First-principles data

* Sr2CuGa7 (#115): r²SCAN ρ(300 K) for 8 nm × 8 nm wire (r2SCAN, SOC-corrected where applicable) 40.2 μΩ cm, electron Drude lifetime τD at T = 300 K from r2SCAN, with spin–orbit correction if any 6.7 fs, ρph(77 K) from Ziman's formula (r2SCAN, with any SOC correction) 6.54 μΩ cm, Drude plasma frequency from r2SCAN, SOC-corrected where applicable 4.76 eV, temperature coefficient of the phonon-limited resistivity at 300 K (r2SCAN, with any spin-orbit correction) 0.347 % per K, maximum-to-minimum directional resistivity ratio from r2SCAN with any spin-orbit coupling correction 2.85
* B2 RhGa (Pm-3m): r²SCAN ρ(300 K) for 8 nm × 8 nm wire (r2SCAN, SOC-corrected where applicable) 38.3 μΩ cm, electron Drude lifetime τD at T = 300 K from r2SCAN, with spin–orbit correction if any 13.7 fs, ρph(77 K) from Ziman's formula (r2SCAN, with any SOC correction) 2.35 μΩ cm, Drude plasma frequency from r2SCAN, SOC-corrected where applicable 5.28 eV, temperature coefficient of the phonon-limited resistivity at 300 K (r2SCAN, with any spin-orbit correction) 0.352 % per K, maximum-to-minimum directional resistivity ratio from r2SCAN with any spin-orbit coupling correction 1.00
* Ni2AlGe3 (P-4m2), spin-orbit: if heavy: r²SCAN ρ(300 K) for 8 nm × 8 nm wire (r2SCAN, SOC-corrected where applicable) 26.7 μΩ cm
* MoB2 (molybdenum diboride) (#194), spin-orbit: if heavy: r²SCAN ρ(300 K) for 8 nm × 8 nm wire (r2SCAN, SOC-corrected where applicable) 17.3 μΩ cm
* BaPdSi (#198): r²SCAN ρ(300 K) for 8 nm × 8 nm wire (r2SCAN, SOC-corrected where applicable) 88.4 μΩ cm, electron Drude lifetime τD at T = 300 K from r2SCAN, with spin–orbit correction if any 25.1 fs, ρph(77 K) from Ziman's formula (r2SCAN, with any SOC correction) 6.05 μΩ cm, Drude plasma frequency from r2SCAN, SOC-corrected where applicable 2.24 eV, temperature coefficient of the phonon-limited resistivity at 300 K (r2SCAN, with any spin-orbit correction) 0.370 % per K, maximum-to-minimum directional resistivity ratio from r2SCAN with any spin-orbit coupling correction 1.00
* Ti2V2Ni (#139): r²SCAN ρ(300 K) for 8 nm × 8 nm wire (r2SCAN, SOC-corrected where applicable) 39.8 μΩ cm, electron Drude lifetime τD at T = 300 K from r2SCAN, with spin–orbit correction if any 6.4 fs, ρph(77 K) from Ziman's formula (r2SCAN, with any SOC correction) 4.52 μΩ cm, Drude plasma frequency from r2SCAN, SOC-corrected where applicable 4.48 eV, temperature coefficient of the phonon-limited resistivity at 300 K (r2SCAN, with any spin-orbit correction) 0.378 % per K, resistivity anisotropy ρ_max/ρ_min 1.62
* Ti2Mo2C3 (#12): r²SCAN ρ(300 K) for 8 nm × 8 nm wire (r2SCAN, SOC-corrected where applicable) 31.8 μΩ cm, electron Drude lifetime τD at T = 300 K from r2SCAN, with spin–orbit correction if any 13.9 fs, ρph(77 K) from Ziman's formula (r2SCAN, with any SOC correction) 1.79 μΩ cm, Drude plasma frequency from r2SCAN, SOC-corrected where applicable 4.04 eV, temperature coefficient of the phonon-limited resistivity at 300 K (r2SCAN, with any spin-orbit correction) 0.448 % per K, resistivity anisotropy ρ_max/ρ_min 1.92
* TiMoAs2 (#26): r²SCAN ρ(300 K) for 8 nm × 8 nm wire (r2SCAN, SOC-corrected where applicable) 80.7 μΩ cm, electron Drude lifetime τD at T = 300 K from r2SCAN, with spin–orbit correction if any 15.4 fs, ρph(77 K) from Ziman's formula (r2SCAN, with any SOC correction) 11.25 μΩ cm, ħω_p (r²SCAN) 1.96 eV, temperature coefficient of the phonon-limited resistivity at 300 K (r2SCAN, with any spin-orbit correction) 0.374 % per K, maximum-to-minimum directional resistivity ratio from r2SCAN with any spin-orbit coupling correction 2.39
* Y2ZnN (#63): r²SCAN ρ(300 K) for 8 nm × 8 nm wire (r2SCAN, SOC-corrected where applicable) 33.2 μΩ cm, electron Drude lifetime τD at T = 300 K from r2SCAN, with spin–orbit correction if any 10.2 fs, ρph(77 K) from Ziman's formula (r2SCAN, with any SOC correction) 8.07 μΩ cm, Drude plasma frequency from r2SCAN, SOC-corrected where applicable 2.91 eV, temperature coefficient of the phonon-limited resistivity at 300 K (r2SCAN, with any spin-orbit correction) 0.382 % per K, resistivity anisotropy ρ_max/ρ_min 10.01
* Zr2InN (#194): r²SCAN ρ(300 K) for 8 nm × 8 nm wire (r2SCAN, SOC-corrected where applicable) 47.8 μΩ cm, electron Drude lifetime τD at T = 300 K from r2SCAN, with spin–orbit correction if any 11.3 fs, ρph(77 K) from Ziman's formula (r2SCAN, with any SOC correction) 3.95 μΩ cm, Drude plasma frequency from r2SCAN, SOC-corrected where applicable 3.74 eV, temperature coefficient of the phonon-limited resistivity at 300 K (r2SCAN, with any spin-orbit correction) 0.393 % per K, maximum-to-minimum directional resistivity ratio from r2SCAN with any spin-orbit coupling correction 1.14
* Ti2InC (P63/mmc): r²SCAN ρ(300 K) for 8 nm × 8 nm wire (r2SCAN, SOC-corrected where applicable) 18.4 μΩ cm, electron Drude lifetime τD at T = 300 K from r2SCAN, with spin–orbit correction if any 31.4 fs, ρph(77 K) from Ziman's formula (r2SCAN, with any SOC correction) 1.05 μΩ cm, Drude plasma frequency from r2SCAN, SOC-corrected where applicable 3.62 eV, temperature coefficient of the phonon-limited resistivity at 300 K (r2SCAN, with any spin-orbit correction) 0.430 % per K, resistivity anisotropy ρ_max/ρ_min 4.82
* Sc5Ge3 (#193): r²SCAN ρ(300 K) for 8 nm × 8 nm wire (r2SCAN, SOC-corrected where applicable) 111.2 μΩ cm, Drude relaxation time at 300 K 19.4 fs, ρph(77 K) from Ziman's formula (r2SCAN, with any SOC correction) 11.21 μΩ cm, ħω_p (r²SCAN) 1.71 eV, temperature coefficient of the phonon-limited resistivity at 300 K (r2SCAN, with any spin-orbit correction) 0.376 % per K, maximum-to-minimum directional resistivity ratio from r2SCAN with any spin-orbit coupling correction 1.03